Computed values

Q: What does DD-r²SCAN give for N on O's site in HfZrO4 in Pc (on the O site with 2 Hf + 1 Zr neighbours at a mean 2.11 Å, net spin 0 μB at charge +1 and 1 μB at charge 0) (remark: one charge is never the lowest (negative U))?
A: The (+/0) level relative to the valence band maximum is 2.00 eV and the donor ionization energy (+/0) is 4.33 eV.

Task: estimate the r²SCAN result for a P dopant on a Si site paired with a P dopant on a Si site in orthorhombic Si2N2O in Cmc21 (charge -2, atom: P with 1 O at 1.70 Å and 1 N at 1.83 Å, part of the defect).
Answer: P Bader charge q (ground state) 0.77 e

Q: What does ωB97X-D3(BJ) give for the product complex of the gas-phase protolysis Al(N(CH3)2)3 + N2H4 → Al(N(CH3)2)2(NH2NH) + HN(CH3)2 (singlet)?
A: The relative entropy at 298 K and 1 bar (vs. separated reactants) is -163.5 J/(mol K) and the Hirshfeld group charge Q of the atoms originating from the first reactant is 0.08 e.

Q: What does r²SCAN+rVV10//rev-vdW-DF2 give for the reaction SiH3N(CH3)2* → SiH2N(CH3)2* + H* on Si-terminated CoSi2(111) precovered with 4.0 (Cp) per nm² (1.49 nm² cell) (remark: the same calculation in rev-vdW-DF2 missed its lab check on clean surfaces' barriers; an adsorbed state may be short-lived; the layer has a lower arrangement that the search missed; the saddle has no imaginary mode on a rigid slab; the layer rearranges into a higher form than its reference, and a lower one may exist)?
A: The activation energy from the adsorbed reactant is 1.11 eV.

Q: What does PBEsol ΔSCF on r²SCAN+rVV10 geometries give for a Cl atom (bonded to Si; one of 2 alike) of intact adsorbed SiCl4 on (001)-oriented anatase TiO2 after surface hydroxylation (4.7 × 10¹⁴ terminal OH groups/cm²) (coverage 0.78 × 10¹⁴ cm⁻²) (remark: its lab check passed, but had no case like this; the real surface's full reconstruction is left out)?
A: The Cl 2p3/2 core-level binding energy (CLBE, from the surface's pre-adsorption vacuum level, aligned to one measured peak) is 205.00 eV.

Task: estimate the r²SCAN ΔSCF on HSE06 geometries result for an O atom (bonded to 2 Si at 1.65 to 1.66 Å with an angle of 139°; 2.3 Å from the defect's centre; 0.1 Å into the Si0.5Ge0.5 from the Si0.5Ge0.5/SiO2 interface at the channel's upper face) at a Si dangling bond (backed by one Ge, one O and one Si) with added Cl (charge 0; 0.2 Å into the Si0.5Ge0.5 from the Si0.5Ge0.5/SiO2 interface at the channel's upper face) in a stack of HfO2/SiO2 on (001) Si0.5Ge0.5 coherently strained to silicon (remark: atoms' shifts narrowly missed their lab check; one small model of the interface; the alloy is an ordered stand-in).
Answer: O 1s BE shift vs. the same atom without the defect 0.15 eV

Q: What does r²SCAN+rVV10 give for the reaction Si-C + HCl → Si-Cl + H-C of one molecule with one Si-C bond in hydrogenated amorphous silicon carbide (SiC:H) with 42% H (modelled as Si40C44H60) (at one 1.9 Å bond picked for a low transition state, with the attacked Si bonded to 4 C, and the leaving C to 4 Si at angles of 84°, 104° and 136° to the bond, at the transition state) (remark: the glass is a bond-switching model; the highest of 2 saddles)?
A: The Bader charge on the attacked Si atom is 2.67 e, the AIM charge on the departing carbon atom is -2.08 e, the q_Bader(Cl of the molecule) is -0.71 e and the Bader charge on the transferred H atom is 0.01 e.

Q: What does rev-vdW-DF2 give for an ordered monolayer of the phosphonic acid C4H11O3P (R-PO(OH)2 → RPO3H* + H*, R = butyl, H* on a surface anion) on unfunctionalized AlN(10-10) (molecular coverage 2.59 nm⁻², 2 per periodic cell) (remark: not checked against measurements; protons moved, so the layer isn't quite the equation's product)?
A: The monolayer formation energy per molecule from the uncoated substrate and the vapor (negative values favorable) is -6.73 eV and the energy change per unit area on reaction of the gas with the uncoated surface (negative if energy is released) is -17.4 eV/nm².

Q: What does LAK on r²SCAN geometries give for the P-4m2 phase of GaAlAs2 with beryllium substituted for 3.12% of its aluminum atoms (3.4×10²⁰ dopants per cm³) (long-range-ordered alloy, regularly spaced neutral dopants, constrained to the pristine r2SCAN cell, no SO coupling) (remark: not checked against measurements)?
A: The EV(doped) − EV(undoped) with the host cores aligned is 0.049 eV, the spectral weight retained by the valence band edge is 98 %, the Be contribution to the valence band maximum is 0.6 %, the host-core-aligned shift of the conduction band minimum (CBM) with doping is 0.022 eV, the spectral weight retained by the conduction band edge is 100 % and the Be share of the CB edge is 0.1 %.

Task: estimate the HSE06 result for a V_Ge center in the near-interface region of SiO2-on-Si0.75Ge0.25(110) with Si0.75Ge0.25 strained in plane to Si (d = 2.6 Å from interface 2 into Si0.75Ge0.25, NN: 4 Si) (remark: one site in one model; includes a wider rearrangement of the stack; the defect moves or rebonds away from this site; not converged with the cell's size; this method missed its lab check; includes rebonding).
Answer: trap energy ET − Ev in Si0.75Ge0.25 band-edge reference, vertical transition 0 → -1 1.01 eV, relaxation energy after the vertical transition from charge 0 to -1 0.35 eV, trap energy ET − Ev in Si0.75Ge0.25 band-edge reference, vertical transition -1 → 0 0.27 eV, relaxation energy after the vertical transition from charge -1 to 0 0.38 eV and offset ΔQ of the potential energy minima in the configuration coordinate diagram, 0/-1 12.4 amu^½ Å

Q: What does rev-vdW-DF2 on r²SCAN+rVV10 geometries give for the reaction Hf-O + NH3 → Hf-NH2 + H-O of one molecule with one Hf-O bond in a-HfAl2O5 (for one 3.89 Å bond chosen for a low-energy transition state, attacked Hf bonded to 6 O, leaving O bonded to 1 Al and 2 Hf at 64°, 67° and 134° to that bond) (remark: not checked against measurements; a learned potential made the glass; other bonds change too; the search is unsure in glasses with a metal; counted from a lower form of the glass)?
A: The energy of the molecular precursor state relative to the gas-phase molecule plus the empty glass is -0.45 eV.

Task: estimate the HSE06 result for a Ca dopant on an Al site paired with a Ge dopant on an Al site in corundum (Al2O3) (charge +1, spin 1/2, about C1 symmetry, nucleus: O with 4 Al at 1.84 to 1.98 Å, 2.8 Å from the atom with the most spin).
Answer: site-projected net spin of p character (PAW sphere) 0.020 electrons